Computed values

| crystal | space group | system | method | remark | result |
|---|---|---|---|---|---|
| monoclinic Mn3Co2Pt3Ni4 | No. 10 | +1.12% shear, axes [100] and [010] | vdW-DF2 | - | electronic density of states near the Fermi level (within about 0.4 eV) 1.202 states/eV per atom; spin polarization P close to the Fermi level 2.23 %; largest atomic spin magnetic moment 3.260 μB |
| tetragonal Co2Pt2Ni3Al7 | No. 123 | +2% (001) biaxial strain, out-of-plane dimension fixed | r2SCAN | - | electronic density of states near the Fermi level (within about 0.4 eV) 0.465 states/eV per atom |
| hexagonal YHf3N4 | No. 194 | - | r²SCAN+SOC | - | electronic density of states near the Fermi level (within about 0.4 eV) 0.277 states/eV per atom |
| tetragonal CoPt12Ni3 | No. 123 | - | SOGGA | - | electronic density of states near the Fermi level (within about 0.4 eV) 1.405 states/eV per atom; spin polarization P close to the Fermi level -29.92 %; largest atomic spin magnetic moment 1.976 μB |
| monoclinic Au4In3Sn3 | No. 13 | - | r2SCAN | - | electronic density of states near the Fermi level (within about 0.4 eV) 0.380 states/eV per atom |
| CoNiAl12 | P-1 | -1.2% uniaxial strain along [001] | r2SCAN | - | electronic density of states near the Fermi level (within about 0.4 eV) 0.387 states/eV per atom |
| orthorhombic Cr2Pd3Pt3 | No. 69 | non-spin-polarized | HSE06 | - | electronic density of states near the Fermi level (within about 0.4 eV) 0.627 states/eV per atom |
| monoclinic CrTa4ZrB6 | No. 10 | - | OFR2 | - | electronic density of states near the Fermi level (within about 0.4 eV) 0.287 states/eV per atom |
| Ti3W2Rh | I4/mmm | I4/mmm order with 67% unlike pairs | PBEsol | - | electronic density of states near the Fermi level (within about 0.4 eV) 0.903 states/eV per atom; total energy with respect to the P4/mmm-ordered phase 15.87 meV atom⁻¹ |
| Ta5W3N6 | C2/m | - | r2SCAN | - | electronic density of states near the Fermi level (within about 0.4 eV) 0.377 states/eV per atom |
| monoclinic ZrNbSn2Te8 | No. 6 | - | r²SCAN+D3(BJ) | doubtful: the average over energy may be far from the value at the Fermi level itself, and can even change the other way | electronic density of states near the Fermi level (within about 0.4 eV) 0.413 states/eV per atom |
| orthorhombic HfVNi4 | No. 59 | lattice parameters set to VMoNi4 values | vdW-DF-cx | - | electronic density of states near the Fermi level (within about 0.4 eV) 0.831 states/eV per atom |
| orthorhombic LaY2O4 | No. 63 | lattice parameters set to LaSc2O4 values | r2SCAN | - | electronic density of states near the Fermi level (within about 0.4 eV) 0.180 states/eV per atom; G_VRH 86.03 GPa; VRH Young's modulus 233.7 GPa; Poisson's ratio from the Hill-averaged bulk and shear moduli 0.358; longitudinal wave speed cL in a polycrystal 7.407 km/s; polycrystalline transverse sound velocity 3.482 km/s |
| Ti2Ta2S5Se3 | P3m1 | at 3 GPa | HSE06+D3(BJ) | - | electronic density of states near the Fermi level (within about 0.4 eV) 0.284 states/eV per atom |
| tetragonal Ni4Au3 | No. 139 | FM | HSE06 | - | electronic density of states near the Fermi level (within about 0.4 eV) 0.288 states/eV per atom; spin polarization P close to the Fermi level -32.53 %; largest atomic spin magnetic moment 0.868 μB |
| orthorhombic Bi2Al3P3S3 | No. 25 | lattice parameters set to In2Al3P3S3 values | AM05 | - | electronic density of states near the Fermi level (within about 0.4 eV) 0.210 states/eV per atom |